DFT results

We ran r2SCAN+rVV10 on ZnCl2 (space group Pna21) and found that its average Bader volume per Zn atom is 12.3 Å3 and its average Bader volume per Cl atom is 30.1 Å3.
We ran r2SCAN on USbAs (space group P4/nmm) and found that its average Bader volume per U atom is 21.4 Å3, its average Bader volume per Sb atom is 25.9 Å3 and its average Bader volume per As atom is 27.2 Å3.
We ran r2SCAN+rVV10 on tetragonal Br2Cd2Cl5Cs3 (space group I4/mmm) and found that its average Bader volume per Cs atom is 37.4 Å3, its average Bader volume per Cd atom is 15.7 Å3, its average Bader volume per Br atom is 43.1 Å3 and its average Bader volume per Cl atom is 29.4 Å3.
When Nb2NiSe4S2 (space group C2/m) is calculated with r2SCAN+rVV10, the average Bader volume per Ni atom is 12.6 Å3, the average Bader volume per Nb atom is 12.6 Å3, the average Bader volume per Se atom is 25.6 Å3 and the average Bader volume per S atom is 22.8 Å3.